Compound	Symmetry	Theory	Energy span from the hole-doping limit to the electron-doping limit [eV]
Li3InGeSe5	Pna21	derived from HSE06, and from the study of doping limits (r2SCAN, against HSE06's band edges)	1.38